First-principles data

formula	space group	theory	result
Ti2Zr2C3	C2/m	r2SCAN	mean phonon frequency (Zr) 208 cm-1; mean phonon frequency (Ti) 284 cm-1; mean phonon frequency (C) 546 cm-1
V5K3O14	P31m	r2SCAN	mean phonon frequency (K) 103 cm-1; mean phonon frequency (V) 384 cm-1; mean phonon frequency (O) 424 cm-1
Si5O25P6	R-3	r2SCAN	mean phonon frequency (Si) 548 cm-1; mean phonon frequency (P) 674 cm-1; mean phonon frequency (O) 573 cm-1
olivine-type Al2MgS4	-	r2SCAN	mean phonon frequency (Mg) 222 cm-1; mean phonon frequency (Al) 306 cm-1; mean phonon frequency (S) 262 cm-1
SrAu2P4	Fddd	r2SCAN	mean phonon frequency (Sr) 78 cm-1; mean phonon frequency (Au) 84 cm-1; mean phonon frequency (P) 298 cm-1
ordered NiGe0.25Si0.75	P2_1/m	r2SCAN	mean phonon frequency (Ni) 207 cm-1; mean phonon frequency (Ge) 190 cm-1; mean phonon frequency (Si) 305 cm-1
ReLi5N4	Pmmn	r2SCAN	mean phonon frequency (Li) 403 cm-1; mean phonon frequency (Re) 206 cm-1; mean phonon frequency (N) 527 cm-1
Ga2Ba3N4	Pnna	r2SCAN	mean phonon frequency (Ba) 95 cm-1; mean phonon frequency (Ga) 217 cm-1; mean phonon frequency (N) 399 cm-1
magnesiochromite (Cr2MgO4)	-	r²SCAN+U	mean phonon frequency (Mg) 352 cm-1; mean phonon frequency (Cr) 323 cm-1; mean phonon frequency (O) 490 cm-1
Fe2Ge3O8	C2/m	r²SCAN+U	mean phonon frequency (Fe) 203 cm-1; mean phonon frequency (Ge) 284 cm-1; mean phonon frequency (O) 495 cm-1
AuBiO3	Pbcm	r2SCAN	mean phonon frequency (Bi) 94 cm-1; mean phonon frequency (Au) 152 cm-1; mean phonon frequency (O) 402 cm-1
BaSiTeO6	P-31c	r2SCAN	mean phonon frequency (Ba) 98 cm-1; mean phonon frequency (Si) 484 cm-1; mean phonon frequency (Te) 264 cm-1; mean phonon frequency (O) 496 cm-1
Er2(C2O4)(HPO3)2·4H2O	P-1	r2SCAN	mean phonon frequency (Er) 135 cm-1; mean phonon frequency (H) 1633 cm-1; mean phonon frequency (C) 988 cm-1; mean phonon frequency (P) 590 cm-1; mean phonon frequency (O) 465 cm-1
CuMgScSe3	Cmcm	r2SCAN	mean phonon frequency (Cu) 127 cm-1; mean phonon frequency (Mg) 138 cm-1; mean phonon frequency (Sc) 180 cm-1; mean phonon frequency (Se) 136 cm-1
TiBr2	P-3m1	r²SCAN+U+rVV10	mean phonon frequency (Ti) 186 cm-1; mean phonon frequency (Br) 116 cm-1
Al2Ru3B2	Cmmm	r2SCAN	mean phonon frequency (Ru) 178 cm-1; mean phonon frequency (Al) 318 cm-1; mean phonon frequency (B) 514 cm-1
orthorhombic CsPbCl3	Pnma	r²SCAN+rVV10	mean phonon frequency (Cs) 47 cm-1; mean phonon frequency (Pb) 70 cm-1; mean phonon frequency (Cl) 113 cm-1
ZnLa3O	Imma	r²SCAN+rVV10	mean phonon frequency (La) 93 cm-1; mean phonon frequency (Zn) 99 cm-1; mean phonon frequency (O) 319 cm-1
Cs2Ba2C3O9	I2_13	r2SCAN	mean phonon frequency (Cs) 63 cm-1; mean phonon frequency (Ba) 100 cm-1; mean phonon frequency (C) 992 cm-1; mean phonon frequency (O) 456 cm-1
VMnF4	P2_1/c	r²SCAN+U	mean phonon frequency (Mn) 202 cm-1; mean phonon frequency (V) 259 cm-1; mean phonon frequency (F) 281 cm-1
CaTe2O5	P2_1/c	r2SCAN	mean phonon frequency (Ca) 215 cm-1; mean phonon frequency (Te) 179 cm-1; mean phonon frequency (O) 413 cm-1
In2AuCuTe4	I-4	r²SCAN+rVV10	mean phonon frequency (Cu) 123 cm-1; mean phonon frequency (Au) 53 cm-1; mean phonon frequency (In) 114 cm-1; mean phonon frequency (Te) 115 cm-1
MoSc2CaO6	P1	r²SCAN+U	mean phonon frequency (Ca) 235 cm-1; mean phonon frequency (Sc) 281 cm-1; mean phonon frequency (Mo) 232 cm-1; mean phonon frequency (O) 420 cm-1
GaZnAgS3	Cm	r2SCAN	mean phonon frequency (Ag) 72 cm-1; mean phonon frequency (Zn) 146 cm-1; mean phonon frequency (Ga) 179 cm-1; mean phonon frequency (S) 267 cm-1
NiSnP2O8	P2_1/m	r²SCAN+U	mean phonon frequency (Ni) 205 cm-1; mean phonon frequency (Sn) 206 cm-1; mean phonon frequency (P) 640 cm-1; mean phonon frequency (O) 528 cm-1
FeTiO3	P1	r²SCAN+U	mean phonon frequency (Fe) 196 cm-1; mean phonon frequency (Ti) 320 cm-1; mean phonon frequency (O) 432 cm-1
L12 Pd3Ti	-	r2SCAN	mean phonon frequency (Ti) 177 cm-1; mean phonon frequency (Pd) 149 cm-1
CsAsOF4	P2_1/c	r2SCAN	mean phonon frequency (Cs) 60 cm-1; mean phonon frequency (As) 335 cm-1; mean phonon frequency (O) 529 cm-1; mean phonon frequency (F) 330 cm-1
ordered Cd0.25Zn0.75S	P-43m	r2SCAN	mean phonon frequency (Cd) 107 cm-1; mean phonon frequency (Zn) 145 cm-1; mean phonon frequency (S) 268 cm-1
K2HfF6	C2/c	r2SCAN	mean phonon frequency (K) 134 cm-1; mean phonon frequency (Hf) 170 cm-1; mean phonon frequency (F) 299 cm-1
rock-salt SrS	Fm-3m	r²SCAN+rVV10	mean phonon frequency (Sr) 123 cm-1; mean phonon frequency (S) 204 cm-1
CoRb2S2	Ibam	r²SCAN+rVV10	mean phonon frequency (Rb) 78 cm-1; mean phonon frequency (Co) 167 cm-1; mean phonon frequency (S) 203 cm-1